DFT results

## TaB<sub>2</sub>(10-12)/InGaSb<sub>2</sub>(001) [zincblende (100)] contact
r2SCAN+rVV10 with HSE06 band edges results
remark: this method failed a lab check: a barrier's change between two metals on one substrate
barrier height Φ<sub>Bn</sub>: -0.22 eV
barrier height Φ<sub>Bp</sub>: 0.33 eV

## V3Pd on BP(110)
r2SCAN with HSE06 band edges results
remark: this method failed its lab check
barrier height Φ<sub>Bn</sub>: 1.20 eV
barrier height Φ<sub>Bp</sub>: 0.75 eV

## TiPt<sub>8</sub>/AlP(001) interface
r2SCAN with HSE06 band edges results
remark: this method failed its lab check
barrier height Φ<sub>Bn</sub>: 0.95 eV
barrier height Φ<sub>Bp</sub>: 1.31 eV

## HfH2 on 4H-SiC(0001)
r2SCAN with HSE06 band edges results
remark: this method failed its lab check
barrier height Φ<sub>Bn</sub>: 1.65 eV
barrier height Φ<sub>Bp</sub>: 1.49 eV